| Compound | Symmetry | System | Method | Remark | Result |
|---|---|---|---|---|---|
| C6H4F8N2O6 | P-1, triclinic | +1.6% biaxial strain in the (100) plane, other dimensions held | HSE06+D3 | - | average nearest-neighbor distance 1.260 angstrom; d_min(O–first shell) 1.199 angstrom; maximum first-shell bond length around oxygen 1.424 angstrom |
| Co2Sn3 | P-4c2, tetragonal | +2% biaxial strain in the (001) plane, other dimensions held | DFT-PBEsol | - | average nearest-neighbor distance 2.559 angstrom; d_min(Co–first shell) 2.552 angstrom; maximum first-shell bond length around cobalt 2.731 angstrom |
| Ni3Cd | I4/mmm, tetragonal | on the lattice of Ni3Ga | DFT-r2SCAN | - | average nearest-neighbor distance 2.469 angstrom; ⟨d⟩ from the Cd site to its 12 NNs 2.505 angstrom |
| Ni6CoSi7 | P4/mmm, tetragonal | -1.5% biaxial strain in the (100) plane, other dimensions held | DFT-r2SCAN | - | average nearest-neighbor distance 2.379 angstrom; d_min(Ni–first shell) 2.371 angstrom; maximum first-shell bond length around nickel 2.414 angstrom |
| SnO2 (tin dioxide) | Pnma, orthorhombic | on the lattice of PbO2 | DFT-r2SCAN | - | average nearest-neighbor distance 2.107 angstrom; ⟨d⟩ from the Sn site to its 7 NNs 2.216 angstrom |
| ZnIr2Ge | Fm-3m | - | DFT-r2SCAN | - | average nearest-neighbor distance 2.619 angstrom; lattice constant a 6.049 angstrom; ⟨d⟩ from the Zn site to its 8 NNs 2.619 angstrom |
| CuF3 | C2/m | +4.5% shear strain between [010] and [001] | r2SCAN+D3(BJ) | - | average nearest-neighbor distance 1.901 angstrom; d_min(F–first shell) 1.900 angstrom; maximum first-shell bond length around fluorine 1.903 angstrom |
| ordered Hg0.2Cd0.8Te | Cm, monoclinic | on the lattice of HgZn4Te5 | DFT-PBEsol | - | average nearest-neighbor distance 2.665 angstrom; ⟨d⟩ from the Cd site to its 4 NNs 2.665 angstrom |
| Cr4FeCoAl6 | Amm2, orthorhombic | on the lattice of FeRu4CoAl6 | DFT-PBEsol | - | average nearest-neighbor distance 2.523 angstrom; mean distance between the Cr site and its first-shell neighbors 2.692 angstrom |
| Zr8In4Cd3Ga | I4/mmm | -1.5% uniaxial strain along [001], other dimensions held | DFT-r2SCAN | - | average nearest-neighbor distance 3.048 angstrom; d_min(In–first shell) 3.106 angstrom; maximum first-shell bond length around indium 3.141 angstrom |
| spinel ZnTi2O4 | - | +2% biaxial strain in the (111) plane, other dimensions held | DFT-r2SCAN | - | average nearest-neighbor distance 2.014 angstrom; d_min(O–first shell) 1.992 angstrom; maximum first-shell bond length around oxygen 2.070 angstrom |
| In6PAs5 | C222, orthorhombic | +3% biaxial strain in the (100) plane, other dimensions held | DFT-r2SCAN | - | average nearest-neighbor distance 2.666 angstrom; d_min(In–first shell) 2.630 angstrom; maximum first-shell bond length around indium 2.698 angstrom |
| C6Cl4O2 | P21/c | +4.5% biaxial strain in the (001) plane, other dimensions held | HSE06+D3 | - | average nearest-neighbor distance 1.414 angstrom; d_min(Cl–first shell) 1.685 angstrom; maximum first-shell bond length around chlorine 1.686 angstrom |
| Sr9Cd4Bi9 | Pbam, orthorhombic | +2% biaxial strain in the (010) plane, other dimensions held | DFT-r2SCAN | - | average nearest-neighbor distance 3.191 angstrom; d_min(Cd–first shell) 2.940 angstrom; maximum first-shell bond length around cadmium 3.867 angstrom |
| NiFe3O6 | Cmmm | -4.5% uniaxial strain along [001], other dimensions held | DFT-r2SCAN | - | average nearest-neighbor distance 1.839 angstrom; d_min(Fe–first shell) 1.770 angstrom; maximum first-shell bond length around iron 1.907 angstrom |
| Ag5Al | Cmmm, orthorhombic | on the lattice of Pt5Al | DFT-r2SCAN | - | average nearest-neighbor distance 2.735 angstrom; ⟨d⟩ from the Ag site to its 12 NNs 2.767 angstrom |
| C8H21NO4Se | P-1, triclinic | on the lattice of C8H21NO4S | rVV10 | - | average nearest-neighbor distance 1.152 angstrom; ⟨d⟩ from the Se site to its 4 NNs 1.693 angstrom |
| RbMnSb | P4/nmm | on the lattice of RbMnAs | rev-vdW-DF2 | doubtful: this method may have relaxed the cell to another structure than the given one | average nearest-neighbor distance 2.925 angstrom; ⟨d⟩ from the Sb site to its 4 NNs 2.649 angstrom |
| MnNi6Hg | P-6m2, hexagonal | on the lattice of MnNi6Zn | DFT-r2SCAN | - | average nearest-neighbor distance 2.445 angstrom; ⟨d⟩ from the Hg site to its 12 NNs 2.534 angstrom |
| Cu2Au3Ge | Cmmm, orthorhombic | on the lattice of Cu2Au3Sn | DFT-PBEsol | - | average nearest-neighbor distance 2.750 angstrom; ⟨d⟩ from the Ge site to its 12 NNs 2.860 angstrom |
| LaCoSiP | P4/nmm, tetragonal | on the lattice of LaIrSiP | DFT-r2SCAN | - | average nearest-neighbor distance 2.472 angstrom; ⟨d⟩ from the Co site to its 4 NNs 2.302 angstrom |
| 21R-silicon carbide | - | +6.75% shear strain between [1-100] and [11-20] | DFT-r2SCAN | - | average nearest-neighbor distance 1.862 angstrom; d_min(Si–first shell) 1.861 angstrom; maximum first-shell bond length around silicon 1.913 angstrom |
| CdZnGeSe4 | I-4, tetragonal | -4.5% biaxial strain in the (001) plane, other dimensions held | DFT-HSE06 | - | average nearest-neighbor distance 2.395 angstrom; d_min(Ge–first shell) 2.345 angstrom; maximum first-shell bond length around germanium 2.345 angstrom |
| AuBiTe | C2/c, monoclinic | on the lattice of AuSbTe | DFT-HSE06 | - | average nearest-neighbor distance 2.743 angstrom; ⟨d⟩ from the Bi site to its 4 NNs 2.934 angstrom |